## TaCuGa2 in P4/mmm
PET-OMat-S (machine-learned potential) results
energy of formation: -0.16 eV per atom

## Cd3Be2Se4Te in R3m
optB88-vdW results
remark: doubtful: it includes the strain energy of another functional's geometry
energy of formation: -0.50 eV per atom

## C12H12Cl4N2Pd in P-1
r2SCAN+D3(BJ) results
energy of formation: -0.24 eV per atom

## MgIr2O6 in P-421m
MACE-MPA-0 (machine-learned potential) results
energy of formation: -1.29 eV per atom

## NaBaLaBr6 in P3
HSE06 results
energy of formation: -2.24 eV per atom

## As4SeO7 in P-1
rev-vdW-DF2 results
energy of formation: -1.04 eV per atom

## ScTiN2 in P4/mmm
HSE06 results
remark: doubtful: it includes the strain energy of another functional's geometry
energy of formation: -1.95 eV per atom

## CsLaTi2O6 in P4/mmm
r2SCAN results
energy of formation: -3.25 eV per atom

## MgSnPSb in I212121
LDA results
remark: doubtful: it includes the strain energy of another functional's geometry
energy of formation: -0.15 eV per atom

## spinel zirconium(IV) nitride
LAK results
remark: doubtful: it includes the strain energy of another functional's geometry
energy of formation: -1.76 eV per atom

## silicon telluride in P-31m
HSE06 results
remark: doubtful: it includes the strain energy of another functional's geometry
energy of formation: 0.01 eV per atom
expt.: Si2Te3 (P-31c): formation enthalpy -18.6 kcal/mol (298 K)

## SnBiO4 in I-4m2
optB88-vdW results
energy of formation: -1.27 eV per atom